First-principles data

formula, case, theory, remark, "log10 of the rate of crossing the barrier in s⁻¹ (from the gas at 1 Torr, per free site, 250 °C)", "log10 of the rate of crossing the barrier in s⁻¹ (from the gas at 1 Torr, per free site, 600 °C)", "log10 of the rate constant of crossing the barrier in s⁻¹ (from the adsorbed state, 25 °C)", "log10 of the rate constant of crossing the barrier in s⁻¹ (from the adsorbed state, 250 °C)", "log10 of the rate constant of crossing the barrier in s⁻¹ (from the adsorbed state, 600 °C)"
a-SiO2 (1.4 free OH nm⁻²), "etch step (*O)3Si(OH) + H2O(g) → (*O)2Si(OH)2 + *OH (H2O breaking the Si-O back bond), at the Si atom initially coordinated to four O atoms at 1.62, 1.63, 1.65 and 1.66 Å, breaking the 1.66 Å bond, 1.45 nm² supercell", transition-state theory on HSE06-D3(BJ)//r2SCAN+rVV10, "r2SCAN+rVV10 missed its lab check on barriers; one patch of a glass that a learned potential made; one site of one small amorphous model; the surface is metastable, as it has a lower form", 1.7, 1.8, 1.2, 5.8, 8.3